formula; space group; system; theory; remark; result
CuAu-I ordered In0.5Ga0.5As; -; defect pair of an In vacancy defect and a Te dopant on an As site, In and Ga in alternate (001) planes (the real alloy is mostly random), charge -2, atom: Te with 2 Ga at 2.68 Å and 1 In at 2.81 Å, part of the defect; HSE06 ΔSCF on r2SCAN geometries; "such values missed their lab check, which had only other elements; one k-point can split like atoms by about 0.3 eV"; core-level Te 3d binding-energy shift (relative to Te on As's site at charge +1) -1.01 eV
zinc-blende GaAs; F-43m; Te on As's site next to Zn on Ga's site, charge 0, atom: Te with 3 Ga at 2.65 Å and 1 Zn at 2.68 Å, part of the defect; PBEsol ΔSCF on r2SCAN geometries; "such values missed their lab check, which had only other elements; one k-point can split like atoms by about 0.3 eV"; core-level Te 3d binding-energy shift (relative to Te on As's site at charge +1) -0.40 eV
zinc-blende CdTe; F-43m; Ag on Cd's site next to interstitial H, charge 0, atom: Te with 1 H at 1.70 Å and 3 Cd at 2.92 Å, 1.7 Å from the defect; r2SCAN ΔSCF; such values missed their lab check, which had only other elements; "core-level Te 3d binding-energy shift (relative to the perfect crystal) 0.82 eV; initial-state part of the Te 3d shift (relative to the perfect crystal) 0.66 eV; final-state (screening) part of the Te 3d shift (relative to the perfect crystal) 0.16 eV"
GaSb; -; defect pair of a Te dopant on a Sb site and Ga on the Sb site, charge -1, atom: Te with 4 Ga at 2.73 to 2.85 Å, part of the defect; HSE06 ΔSCF on r2SCAN geometries; "such values missed their lab check, which had only other elements; one k-point can split like atoms by about 0.3 eV"; core-level Te 3d binding-energy shift (relative to Te on Sb's site at charge +1) -0.48 eV